Within r2SCAN, delafossite copper(I) gallium oxide ([11̄00], [0001] shear strain component = +2.25%) is found to have a strain-induced change in total energy of 0.541 meV per atom and a tangential stress of 0.691 GPa.
Within PBEsol, MgGa [C2/m, no. 12] (uniaxial [001] strain of +0.8%) (remark: doubtful) is found to have a strain-induced change in total energy of 0.192 meV per atom.
Within PET-OMat-S (machine-learned potential), Ir₂Co₃PtAl₂ [Pmmm, no. 47] (biaxial ε_∥ = +0.5%, (001) plane) is found to have a strain-induced change in total energy of 0.443 meV per atom and an avg. in-plane stress (+ = tension) of 1.074 GPa.
Within PET-OMat-S (machine-learned potential), Zn₃PrBi₂ [P3̄m1, no. 164] (biaxial ε_∥ = +3.6%, (0001) plane) is found to have a strain-induced change in total energy of 9.218 meV per atom and an avg. in-plane stress (+ = tension) of 1.620 GPa.
Within r2SCAN, BaYAgSe₃ [Cmcm, no. 63] (biaxial ε_∥ = -1%, (001) plane) is found to have a strain-induced change in total energy of 1.911 meV per atom and an avg. in-plane stress (+ = tension) of -1.084 GPa.
orthorhombic zinc germanium dinitride [Pna2₁, no. 33] (uniaxial [100] strain of +2.25%, laterally clamped) was studied in SevenNet-l3i5+D3(BJ) (machine-learned potential), where its strain-induced change in total energy equals 5.329 meV per atom and its uniaxial tensile stress (negative in compression) equals 6.525 GPa.
WV4 [I4/m] (+2% biaxial strain in the (001) plane, other dimensions held) was studied in PET-OMAD-S (machine-learned potential), where its strain-induced change in total energy equals 13.04 meV per atom and its avg. in-plane stress (+ = tension) equals 7.449 GPa.
Within HSE06, NaAgBaFeV2O8 [P3m1] (-1% biaxial strain in the (0001) plane) is found to have a strain-induced change in total energy of 1.726 meV per atom and an avg. in-plane stress (+ = tension) of -1.899 GPa.
Within PBEsol, Pb₃STeSe [C2/m, no. 12] (biaxial ε_∥ = +2.4%, (100) plane) is found to have a strain-induced change in total energy of 6.625 meV per atom and an avg. in-plane stress (+ = tension) of 1.489 GPa.
Within PBEsol, W₅Mo₇ [P2/m, no. 10] (biaxial ε_∥ = -2%, (001) plane) is found to have a strain-induced change in total energy of 20.43 meV per atom and an avg. in-plane stress (+ = tension) of -10.50 GPa.
Within PBEsol, In₂TeSe [Fmmm, no. 69] (biaxial ε_∥ = -0.75%, (010) plane) is found to have a strain-induced change in total energy of 0.805 meV per atom and an avg. in-plane stress (+ = tension) of -0.533 GPa.
Nb4W2CoNi [R-3m] (-1% biaxial strain in the (0001) plane) was studied in MACE-MPA-0 (machine-learned potential), where its strain-induced change in total energy equals 2.957 meV per atom and its avg. in-plane stress (+ = tension) equals -3.007 GPa.
Zr2TiPtS8 [P2/m] (+2.4% uniaxial strain along [010]) was studied in rev-vdW-DF2, where its strain-induced change in total energy equals 4.739 meV per atom and its uniaxial tensile stress (negative in compression) equals 3.141 GPa.
Within PBEsol, h-zirconium ruthenium phosphide (biaxial ε_∥ = +1%, (112̄0) plane) is found to have a strain-induced change in total energy of 3.522 meV per atom and an avg. in-plane stress (+ = tension) of 3.749 GPa.
Within rigid-ion Morse (force field), Ba₂SrTi₃O₉ [Cm, no. 8] ([001], [100] shear strain component = +4.5%) (remark: doubtful) is found to have a strain-induced change in total energy of 10.15 meV per atom and a tangential stress of 5.748 GPa.
Cr₃Al₄ [I4/mmm, no. 139] (biaxial ε_∥ = -1.6%, (001) plane) was studied in PET-OMat-S (machine-learned potential), where its strain-induced change in total energy equals 4.802 meV per atom and its avg. in-plane stress (+ = tension) equals -3.652 GPa.
Sc₆Ru₄FeCo [P4/mmm, no. 123] (uniaxial [100] strain of +3%) was studied in HSE06 (remark: doubtful), where its strain-induced change in total energy equals 7.870 meV per atom and its uniaxial tensile stress (negative in compression) equals 5.107 GPa.
Ag3AsO4 [P-43n] (-1% biaxial strain in the (001) plane) was studied in PET-MAD-S 1.6 (machine-learned potential), where its strain-induced change in total energy equals 0.690 meV per atom and its avg. in-plane stress (+ = tension) equals -0.793 GPa.
Within SCAN+rVV10, antifluorite magnesium methanide (uniaxial [111] strain of -1%) is found to have a strain-induced change in total energy of 0.677 meV per atom and a uniaxial tensile stress (negative in compression) of -1.687 GPa.
Within PBEsol, In3Ga3PAs5 [R3] (-0.5% uniaxial strain along [0001]) is found to have a strain-induced change in total energy of 0.254 meV per atom and a uniaxial tensile stress (negative in compression) of -0.603 GPa.
A15 V3Ge [Pm-3n] (+1.5% uniaxial strain along [110]) was studied in PET-OMAD-S (machine-learned potential), where its strain-induced change in total energy equals 1.579 meV per atom and its uniaxial tensile stress (negative in compression) equals 2.610 GPa.
Within PET-OMat-S+D3(BJ) (machine-learned potential), SrAsH [R3m, no. 160] (biaxial ε_∥ = +0.75%, (0001) plane) is found to have a strain-induced change in total energy of 0.546 meV per atom and an avg. in-plane stress (+ = tension) of 0.507 GPa.
Within r2SCAN, Ta₂O₅ (tantalum(V) oxide) [C2/m, no. 12] (uniaxial [100] strain of +2.4%, laterally clamped) is found to have a strain-induced change in total energy of 5.222 meV per atom and a uniaxial tensile stress (negative in compression) of 4.262 GPa.
PtNi [Pmmn, no. 59] (uniaxial [001] strain of -1%) was studied in CHGNet 0.3.0 (machine-learned potential), where its strain-induced change in total energy equals 0.481 meV per atom and its uniaxial tensile stress (negative in compression) equals -1.208 GPa.